First-principles data

* rhombohedral cadmium indium sulfide Cd3In2S6 (R3, No. 146): full matrix elements in PBEsol, on HSE06's bands full-matrix-element hole mobility 13 cm²/(V s)
* CaFeTeO6 (C2): r²SCAN mean free path above which phonons carry half of the heat at 300 K (Boltzmann transport, r²SCAN) 27.5 nm, 4ph scattering rate Γ_4ph normalised by the total rate for heat-carrying modes at 300 K (BTE with r2SCAN force constants) 3.6 %
* orthorhombic potassium metaarsenate (KAsO3) (P2_12_12_1, No. 19): HSE06+D3 calculated bandgap energy 5.5 eV
* rhombohedral intermetallic Y2Co15Al2 (R-3m, No. 166): phonons alone in PBEsol, with the spins held in order, at 300 K phonon-limited electron mean free path at 300 K 10.1 nm, resistivity due to electron-phonon scattering at 300 K 29.73 μΩ-cm